First-principles data

- SrAgGe3 [I4mm], neutral missing strontium atom (v(Sr)), 25-atom cell: r²SCAN average outward displacement of the defect's nearest neighbors -0.020 Å, max. displacement of host atoms 0.056 Å
- TiRu3O8 [P2/m], neutral missing oxygen atom (v(O)) (site 1 of 4), 48-atom cell: r²SCAN average outward displacement of the defect's nearest neighbors 0.096 Å, max. displacement of host atoms 0.239 Å